Simulation summary

formula, symmetry, case, functional, result
Cu6SiGe, Pmm2, -3% uniaxial strain along [100], DFT (r2SCAN), optical reflectivity at a wavelength of 589 nm 43.75 %; 589 nm refractive index 2.732; imaginary part of the refractive index at 589 nm 2.345; 193 nm refractive index 1.512; imaginary part of the refractive index at 193 nm 2.005
FeAs, I41md, -, DFT (PBEsol), optical reflectivity at a wavelength of 589 nm 47.64 %; 589 nm refractive index 2.627; 193 nm refractive index 1.324; imaginary part of the refractive index at 193 nm 2.717